First-principles data

Task: estimate the PBEsol result for Cs2Ni3P2I2 in Fmm2 (+1% biaxial strain in the (100) plane, other dimensions held).
Answer: energy relative to the unstrained cell 0.451 meV/atom and mean in-plane stress, positive in tension 0.322 GPa

Task: estimate the PET-OMat-S (machine-learned potential) result for Mg<sub>3</sub>FeB<sub>8</sub> in Cmmm, #65 (biaxial ε<sub>∥</sub> = +0.5%, (001) plane).
Answer: volume 9.0 Å³/atom